Simulation summary

We ran HISS on the Al_Si-V_O associate in α-quartz silicon dioxide (total spin moment of 0 μB in the +1 charge state and 1 μB in the 0 charge state, with a metastable structure in the 0 charge state) (remark: one charge is never the lowest (negative U); from an extrapolated curve; such values missed their lab check) and found that its E_rel (q = 0, from the q = +1 geometry) is 2.08 eV.
We ran DD-r2SCAN on Ca on La's site in rhombohedral LaAlO3 (R-3c) (net spin 2 μB at charge +1 and 1 μB at charge 0) (remark: from an extrapolated curve; such values missed their lab check) and found that its E_rel (q = +1, from the q = 0 geometry) is 0.90 eV and its Huang–Rhys factor in charge state +1, starting from the geometry of charge state 0 is 24.
When a Sb_Ga center in CuAu-I ordered In0.5Ga0.5As (P-4m2, no. 115) (total magnetic moment 0 μB for q = +2 and 1 μB for q = +1) is calculated with HSE06 hybrid DFT (remark: such values missed their lab check), the E_rel (q = +2, from the q = +1 geometry) is 0.19 eV, the Huang–Rhys factor in charge state +2, starting from the geometry of charge state +1 is 12, the ħΩ (charge +2, +2/+1 configuration coordinate) is 15 meV, the E_rel (q = +1, from the q = +2 geometry) is 0.17 eV, the Huang–Rhys factor in charge state +1, starting from the geometry of charge state +2 is 11 and the ħΩ (charge +1, +2/+1 configuration coordinate) is 15 meV.
We ran DD-r2SCAN on the Li_Zn-N_O associate in IGZO (InGaZnO4) (P2/m, no. 10) (cation-ordered structure, O site coordinated by 2 Ga + 2 Zn, average distance 2.03 Å, total magnetic moment 2 μB for q = +2 and 1 μB for q = +1, metastable configuration for q = +2) (remark: one charge is never the lowest (negative U); such values missed their lab check) and found that its E_rel (q = +2, from the q = +1 geometry) is 1.46 eV, its Huang–Rhys factor in charge state +2, starting from the geometry of charge state +1 is 58, its ħΩ (charge +2, +2/+1 configuration coordinate) is 22 meV, its E_rel (q = +1, from the q = +2 geometry) is 1.65 eV, its Huang–Rhys factor in charge state +1, starting from the geometry of charge state +2 is 52 and its ħΩ (charge +1, +2/+1 configuration coordinate) is 29 meV.
We ran DD-r2SCAN on Ga on As's site next to interstitial H in zinc-blende GaAs (F-43m) (net spin 0 μB at charge +1 and 1 μB at charge 0) (remark: the spin is unsure; from an extrapolated curve; such values missed their lab check) and found that its E_rel (q = +1, from the q = 0 geometry) is 0.14 eV and its Huang–Rhys factor in charge state +1, starting from the geometry of charge state 0 is 12.
When interstitial O in MgO (Fm-3m) (net spin 1 μB at charge +1 and 0 μB at charge 0) is calculated with HISS (remark: such values missed their lab check), the E_rel (q = +1, from the q = 0 geometry) is 1.36 eV, the Huang–Rhys factor in charge state +1, starting from the geometry of charge state 0 is 27, the ħΩ (charge +1, +1/0 configuration coordinate) is 42 meV, the E_rel (q = 0, from the q = +1 geometry) is 1.79 eV, the Huang–Rhys factor in charge state 0, starting from the geometry of charge state +1 is 24 and the ħΩ (charge 0, +1/0 configuration coordinate) is 70 meV.
When the N_O-V_Zn associate in zinc(II) oxide (ZnO) (total spin moment of 2 μB in the +1 charge state and 1 μB in the 0 charge state, with a metastable structure in the +1 charge state) is calculated with DD-r2SCAN (remark: one charge is never the lowest (negative U); from an extrapolated curve; such values missed their lab check), the E_rel (q = 0, from the q = +1 geometry) is 1.57 eV and the Huang–Rhys factor in charge state 0, starting from the geometry of charge state +1 is 43.
We ran HSE06 hybrid DFT on the Sc_Ga-N_i associate in gallium(III) nitride (GaN) (total magnetic moment 2 μB for q = +1 and 1 μB for q = 0) (remark: such values missed their lab check) and found that its E_rel (q = +1, from the q = 0 geometry) is 0.99 eV, its Huang–Rhys factor in charge state +1, starting from the geometry of charge state 0 is 34, its ħΩ (charge +1, +1/0 configuration coordinate) is 26 meV, its E_rel (q = 0, from the q = +1 geometry) is 1.25 eV, its Huang–Rhys factor in charge state 0, starting from the geometry of charge state +1 is 26 and its ħΩ (charge 0, +1/0 configuration coordinate) is 45 meV.
When the Sn_Hf-Ta_Hf associate in baddeleyite-type hafnia (total spin moment of 0 μB in the -1 charge state and 1 μB in the -2 charge state, with a metastable structure in the -1 charge state) is calculated with r2SCAN meta-GGA (remark: such values missed their lab check), the E_rel (q = -1, from the q = -2 geometry) is 0.77 eV, the Huang–Rhys factor in charge state -1, starting from the geometry of charge state -2 is 16, the ħΩ (charge -1, -1/-2 configuration coordinate) is 39 meV and the ħΩ (charge -2, -1/-2 configuration coordinate) is 37 meV.
We ran r2SCAN meta-GGA on a N_O center in zirconium orthosilicate (ZrSiO4) (I4_1/amd, no. 141) (total magnetic moment 1 μB for q = +4 and 2 μB for q = +3) (remark: it has rearranged away from the named sites; the same atoms are lower as another defect; one charge is never the lowest (negative U); from an extrapolated curve; such values missed their lab check) and found that its E_rel (q = +4, from the q = +3 geometry) is 3.68 eV.
We ran DD-r2SCAN on a Nb_Zr center in monoclinic zirconium dioxide (P2_1/c, no. 14) (total magnetic moment 1 μB for q = 0 and 2 μB for q = -1) (remark: such values missed their lab check) and found that its E_rel (q = 0, from the q = -1 geometry) is 0.93 eV, its Huang–Rhys factor in charge state 0, starting from the geometry of charge state -1 is 15, its ħΩ (charge 0, 0/-1 configuration coordinate) is 56 meV, its E_rel (q = -1, from the q = 0 geometry) is 0.90 eV, its Huang–Rhys factor in charge state -1, starting from the geometry of charge state 0 is 15 and its ħΩ (charge -1, 0/-1 configuration coordinate) is 53 meV.
When a N_C center in diamond (carbon) (total magnetic moment 0 μB for q = +1 and 1 μB for q = 0) is calculated with DD-r2SCAN (remark: such values missed their lab check), the E_rel (q = +1, from the q = 0 geometry) is 1.36 eV, the Huang–Rhys factor in charge state +1, starting from the geometry of charge state 0 is 14, the ħΩ (charge +1, +1/0 configuration coordinate) is 100 meV, the E_rel (q = 0, from the q = +1 geometry) is 1.42 eV, the Huang–Rhys factor in charge state 0, starting from the geometry of charge state +1 is 16 and the ħΩ (charge 0, +1/0 configuration coordinate) is 88 meV.
We ran r2SCAN meta-GGA on a Cl_O center in bixbyite yttria (total magnetic moment 1 μB for q = 0 and 2 μB for q = -1) (remark: such values missed their lab check) and found that its E_rel (q = 0, from the q = -1 geometry) is 1.17 eV, its Huang–Rhys factor in charge state 0, starting from the geometry of charge state -1 is 31, its ħΩ (charge 0, 0/-1 configuration coordinate) is 33 meV and its ħΩ (charge -1, 0/-1 configuration coordinate) is 32 meV.
We ran HSE06 hybrid DFT on Ca on In's site in bixbyite In2O3 (Ia-3) (on the In site with 6 O neighbours at a mean 2.18 Å, net spin 2 μB at charge +1 and 1 μB at charge 0) (remark: the same atoms are lower as another defect; from an extrapolated curve; such values missed their lab check) and found that its E_rel (q = +1, from the q = 0 geometry) is 0.86 eV and its Huang–Rhys factor in charge state +1, starting from the geometry of charge state 0 is 30.
We ran HISS on a Ni_Zn center in zinc telluride (ZnTe) (total magnetic moment 2 μB for q = 0 and 1 μB for q = -1) (remark: such values missed their lab check) and found that its E_rel (q = 0, from the q = -1 geometry) is 0.17 eV, its Huang–Rhys factor in charge state 0, starting from the geometry of charge state -1 is 12, its ħΩ (charge 0, 0/-1 configuration coordinate) is 12 meV, its E_rel (q = -1, from the q = 0 geometry) is 0.16 eV, its Huang–Rhys factor in charge state -1, starting from the geometry of charge state 0 is 12 and its ħΩ (charge -1, 0/-1 configuration coordinate) is 12 meV.
When the S_C-H_i associate in 4H-silicon carbide (C_k site, net magnetic moment 0 μB when the charge is +3 and 1 μB when it is +2) is calculated with HISS (remark: a lower electronic state was found; it has rearranged away from the named sites; one charge is never the lowest (negative U); the pair isn't bound at some charges; from an extrapolated curve; such values missed their lab check), the E_rel (q = +2, from the q = +3 geometry) is 1.40 eV.